Compound	System	Method	Remark	Result
methylated a-SiO<sub>2</sub> slab modeling SiOCH, bearing 2.8 Si-CH<sub>3</sub> groups and 1.4 OH groups per nm²	benzenethiol adsorbed, 1.45 nm² cell, gas at 10 Pa	transition-state theory on HSE06-D3(BJ)//r²SCAN+rVV10	not checked against measurements; one patch of a glass that a learned potential made; the slab may have a lower form	base-10 logarithm of the equilibrium fractional coverage of the intact adsorbate at 250 °C, without reactions -4.4
a-Si<sub>3</sub>N<sub>4</sub> surface bearing 4.3 NH<sub>2</sub> groups and 4.3 NH groups per nm²	tricarbonyl(1,3-cyclohexadiene)ruthenium adsorbed, 1.16 nm² cell, gas at 10 Pa	transition-state theory on ωB97M-V//r²SCAN+rVV10	not checked against measurements; one patch of a glass that a learned potential made; the slab has a lower form	base-10 logarithm of the equilibrium fractional coverage of the intact adsorbate at 250 °C, without reactions -6.3
amorphous Al<sub>2</sub>O<sub>3</sub> film surface with an areal OH density of 7.2/nm²	bis(cyclopentadienyl)dihydridomolybdenum adsorbed on a full inhibitor layer of acetylacetone (enol) (bound by Hacac + OH* → C5H7O2* + H2O; 3.6 per nm²), 1.11 nm² cell, gas at 10 Pa	transition-state theory on HSE06-D3(BJ)//r²SCAN+rVV10	not checked against measurements; one patch of a glass that a learned potential made; the slab has a lower form; with estimated vibrations	base-10 logarithm of the equilibrium fractional coverage of the intact adsorbate at 250 °C, without reactions -7.5
bare (100) face of TiN	MoO2Cl2 adsorbed on a full inhibitor layer of butyltrihydroxysilane (bound by Si(nBu)(OH)3 → SiC4H11O3* + ½ H2; 5.6 per nm²), less one molecule per cell,, 1.78 nm² cell, gas at 10 Pa	transition-state theory on r²SCAN+rVV10	not checked against measurements; it binds more strongly between the inhibitors; with estimated vibrations	base-10 logarithm of the equilibrium fractional coverage of the intact adsorbate at 400 °C, without reactions -6.6
bare W(110)	MoO2Cl2 adsorbed on a full inhibitor layer of acetic acid (bound by AcOH → C2H3O2* + ½ H2; 7.4 per nm²), 1.48 nm² cell, gas at 10 Pa	transition-state theory on optB88-vdW//r²SCAN+rVV10	not checked against measurements; the adsorbed precursor is ionized, so this holds only at about one per cell; with estimated vibrations	base-10 logarithm of the equilibrium fractional coverage of the intact adsorbate at 400 °C, without reactions -6.8
clean Ru(0001)	tetrakis(dimethylamido)hafnium adsorbed on a full inhibitor layer of thiophene (bound by thiophene → C4H4S*; 2.5 per nm²), 1.57 nm² cell, gas at 10 Pa	transition-state theory on optB88-vdW//r²SCAN+rVV10	not checked against measurements; with estimated vibrations	base-10 logarithm of the equilibrium fractional coverage of the intact adsorbate at 250 °C, without reactions -8.2
amorphous HfO<sub>2</sub> film surface with an areal OH density of 6.7/nm²	methoxo(methyl)bis(methylcyclopentadienyl)hafnium adsorbed on a full inhibitor layer of trimethoxy(propyl)silane (bound by Si(nPr)(OMe)3 + H* → SiC5H13O2* + CH4O; 2.5 per nm²), less one molecule per cell,, 1.19 nm² cell, gas at 10 Pa	transition-state theory on ωB97M-V//r²SCAN+rVV10	not checked against measurements; one patch of a glass that a learned potential made; with estimated vibrations	base-10 logarithm of the equilibrium fractional coverage of the intact adsorbate at 250 °C, without reactions -3.5